DFT results

Hf₅Te₄(110) (I4/m, no. 87) (22.5 Å thick film) was studied in HSE06, where its work function equals 3.48 eV.
Within r2SCAN, Zr₂VMnGe₂ (P-4m2, no. 115) (remark: doubtful) is found to have a density of states within about 0.2 eV of the Fermi level of 0.391 states/eV per atom, a spin polarisation near the Fermi level of -2.73 % and a largest spin moment on one atom of 3.009 μB.
Within r2SCAN+rVV10, Si substituting for O (next to 4 La) in La2Zr2O7 (Fd-3m) (1 in 28) is found to have a calculated widest gap near the Fermi level of 2.423 eV and a calculated gap between filled and empty levels of 1.602 eV.
The Hf_Ni⁰ defect in HfNiGe₂ (P4/nmm, no. 129) (32-atom simulation cell, with respect to the elemental phases) was studied in MACE-MPA-0 (machine-learned potential), where its defect formation energy equals 1.36 eV.
Mn₃Zn₂Ga₂(100) (C2/m, no. 12) (13.4 Å thick film) was studied in LDA (remark: doubtful: it includes the strain energy of another functional's geometry), where its surface energy equals 1.64 J/m2.
Within r2SCAN+SOC, Ag₃Te(10-10) (P6₃/mmc, no. 194) (10.7 Å thick film) (remark: doubtful: it includes the strain energy of another functional's geometry) is found to have a surface energy of 0.25 J/m2.
Within r2SCAN, Sc₂SnN(11-20) (R-3m, no. 166) (4.9 Å thick film) is found to have a density of states within about 0.2 eV of the Fermi level of 0.939 states/eV per atom.
Within BEEF-vdW, a (100)-oriented slab of Mn₂Pt₅Zn (approx. thickness: 8 Å, orientation: {110} (parent cubic basis)) is found to have a net moment of 1.11 μB/atom.